First-principles data

TiCoAl(10-10) surface (space group P63/mmc), 7.2 Å thick film by r2SCAN → surface energy 2.47 J m⁻²
ordered In0.6Ga0.4P (space group Cm) by SOGGA → calculated band-gap energy 0.64 eV
Y2Hf2N3(001) surface (space group C2/m), 16.4 Å thick film by LDA → WF 3.22 eV
1T-hafnium(IV) telluride, substitutional Nb on the Hf site (Nb_Hf), on 1 of 9 sublattice sites by HSEsol → DOS within ~0.4 eV of EF 0.245 states/eV per atom
magnesium telluride (space group R-3m), neutral Te-site vacancy (V_Te), periodic cell with 28 atoms by r²SCAN+rVV10 → calculated maximum gap around the Fermi energy 1.991 eV, calculated HOMO-LUMO energy gap ΔEHL 1.991 eV [measured: undoped MgTe (phase not stated): band gap 3.49 eV]
WC-type NbN (space group P-6m2), Li substituting for Nb, 1 in 18 by HSE06 → DOS within ~0.4 eV of EF 0.126 states/eV per atom
PbCdOCl2 (space group P21/c), (001) surface, 8.9 Å film by TASK → valence band maximum below the vacuum level 6.59 eV
TlAsTe2(11-20) surface (space group R3m), 4.2 Å thick film by HSE03 → electron affinity (EA) 3.64 eV
HfTi2Si2 (space group P4/mbm) by HSE06 → calculated band-gap energy 0.00 eV
RhAl3(0001) surface (space group P63/mmc), 15.5 Å thick film by HSE06 → WF 3.97 eV
MnAuAg(100) surface (space group I4mm), 8.3 Å thick film by PBEsol+DMFT → maximum PM-phase persistent d-shell moment 3.964 μ_B, largest instantaneous d-shell magnetic moment 4.013 μ_B
AgHg2AlTe4 (space group I-42m), substitutional Au on the Hg site (Au_Hg), on 1 of 8 sublattice sites by r²SCAN+D4 (remark: doubtful) → total spin moment per cell 0.250 μ_B, highest spin magnetic moment among all atomic sites 0.037 μ_B